Simulation summary

monoclinic LiNb$_{13}$O$_{33}$ [C2/m]; r2SCAN; ⟨V$_{Bader}$⟩(Li) 5.0 Å³; ⟨V$_{Bader}$⟩(Nb) 9.4 Å³; ⟨V$_{Bader}$⟩(O) 15.6 Å³
monoclinic CaMgB$_{2}$O$_{5}$ [P2$_{1}$/c]; r2SCAN; ⟨V$_{Bader}$⟩(Ca) 11.7 Å³; ⟨V$_{Bader}$⟩(Mg) 4.6 Å³; ⟨V$_{Bader}$⟩(B) 1.5 Å³; ⟨V$_{Bader}$⟩(O) 14.4 Å³
V2W2Al [C2/m]; r2SCAN; ⟨V$_{Bader}$⟩(V) 12.0 Å³; ⟨V$_{Bader}$⟩(W) 18.7 Å³; ⟨V$_{Bader}$⟩(Al) 12.2 Å³
orthorhombic Li$_{3}$CuTe$_{2}$ [Ibam]; r2SCAN; ⟨V$_{Bader}$⟩(Li) 4.0 Å³; ⟨V$_{Bader}$⟩(Cu) 15.9 Å³; ⟨V$_{Bader}$⟩(Te) 48.3 Å³